Computed values

Q: What does r2SCAN, at 0 K, by one route give for BaFe₂O₄ (space group P6₃)?
A: The spontaneous polarisation is 0.8 μC/cm².